DFT results

RPBE on r2SCAN geometries run on Ni2Al3 [P-3m1], Nb migration by the vacancy mechanism, on Ni's site, paired with a vacancy of Ni, rich limits set by the pure elements or spontaneous vacancies, ignoring other compounds (remark: the same calculation in r2SCAN missed its lab check; may not be converged with the cell's size; an upper bound; diffusion in real samples may be far faster) finished: activation energy of diffusion with equilibrium vacancies (Ni-rich) = 2.73 eV, activation energy of diffusion with equilibrium vacancies (Al-rich) = 1.24 eV
DFT-PBEsol run on amorphous InGaZnO4 with 6.9 OH/nm², band of the symmetric Si-Cl stretch of Cl bonded to Si (the 2nd highest in wavenumber of 3 such; one mode per cell) at the reacting site before the step O-H* + O-Si(SiCl3)Cl2* → (O)2Si(SiCl3)Cl* + HCl (earlier: Si2Cl6 binds at O-H and loses Cl as HCl; SiCl3 = trichlorosilyl), A_cell = 1.2 nm² (remark: not checked against measurements; one small patch, and a learned potential made the glass) finished: infrared intensity (per cell, field normal to the surface) = 17 km/mol
PBEsol ΔSCF on r2SCAN+rVV10 geometries run on Mo(110) slab with a p(2×1) array of O adatoms in threefold-coordinated hollows (½ monolayer), Co atom (in C12H10Co2O6; bonded to 4 C and Co, and to 2 Mo of the surface) of reacted dicobalt hexacarbonyl tert-butylacetylene (rearranged), coverage 0.55 × 10¹⁴ cm⁻² (remark: its lab check passed, but had no case like this; its calibration, in a metal, may not carry over; other products may be lower; less sure for a transition metal in a compound) finished: core-level Co 2p3/2 binding energy (from the Fermi level, calibrated to one measured line) = 779.83 eV
ωB97M-V//ωB97X-D3(BJ) run on the reactant complex of the gas-phase insertion MoI4 + SiCl2 → Mo(SiCl2I)I3, triplet (remark: not checked against measurements) finished: enthalpy at 298 K relative to the separated reactants = -24.3 kJ/mol
HISS + one-dimensional multiphonon theory with HSE06 coupling run on quartz (silica) [P3_221], phosphorus–oxygen defect pair (P_Si–O_i), total magnetic moment 1 μB for q = 0 and 0 μB for q = -1, metastable configuration at q = -1 (remark: depends on where the coupling is taken; such values missed their lab check badly, and real capture can be far faster) finished: direct multiphonon capture cross-section at 300 K (electron capture at charge 0) = 6.4e-24 cm²
transition-state theory on r2SCAN+rVV10 run on one He atom interacting with a free-standing 1H-WSe2 monolayer containing one V_Se on its top face (remark: not checked against measurements; rough, by a factor of ten or more; no tunnelling) finished: log10 of the rate of crossing the barrier through the sheet in s⁻¹ (per opening, from the gas at 1 bar, 25 °C) = -80.7, log10 of the prefactor for crossing the barrier through the sheet in s⁻¹ (per opening, from the gas at 1 bar, 25 °C) = 5.5, log10 of the rate of crossing the barrier through the sheet in s⁻¹ (per opening, from the gas at 1 bar, 400 °C) = -32.1, log10 of the prefactor for crossing the barrier through the sheet in s⁻¹ (per opening, from the gas at 1 bar, 400 °C) = 6.1
DFT-HSE06 run on interstitial H near the interface of SiO2 on relaxed Si0.75Ge0.25(001), site in a-SiO2 at 5.8 Å from interface no. 2, bound to 1 O in the +1 state and to 1 Si in the -1 state (remark: one site in one model; its depth differs with its charge) finished: net spin moment (charge state -1) = 0.00 μB, length of the H atom's shortest bond, to Si (charge state -1) = 1.503 Å, intrinsic atomic orbital (IAO) charge of the H atom (charge state -1) = -0.26 e
r2SCAN molecular dynamics run on MoS2, recoiling S atom, 2H polytype, bonded to 3 Mo, 150-atom cell at 0 K, at r2SCAN+rVV10's lattice, kicked along [-0.18 -0.82 1 0.12], 50° from pointing at a bonded neighbour, on a line that passes 0.8 Å from the Mo atom 3.9 Å ahead, one trajectory after a recoil of 24.8 eV finished: kinetic energy of the struck atom (at 38.94 fs) = 5.32 eV, kinetic energy of the struck atom (at 59.2 fs) = 3.19 eV, kinetic energy of the struck atom (at 89.38 fs) = 0.08 eV, kinetic energy of the struck atom (at 132.53 fs) = 0.40 eV, kinetic energy of the struck atom (at 197.31 fs) = 0.22 eV, kinetic energy of the struck atom (at 299.04 fs) = 0.33 eV